{"compound": "amorphous InGaZnO4", "system": "O atom (neighbours Zn at 1.87 Å (which has 4 O), Zn at 2.01 Å (4 O), Zn at 2.07 Å (6 O), In at 2.14 Å (6 O); 2.59 Å from the defect) at interstitial H (charge 0; as H on metal; nearest metals Zn at 1.9 Å, In at 2.7 Å, Ga at 2.9 Å, Ga at 3.2 Å and In at 3.2 Å)", "method": "LAK on r2SCAN geometries", "remark": "a learned potential made the glass; the structure isn't a minimum in HSE06; this form is never the stable one in HSE06", "net s spin on the atom (in its PAW sphere) [electrons]": 0.002, "net p spin on the atom (in its PAW sphere) [electrons]": 0.045}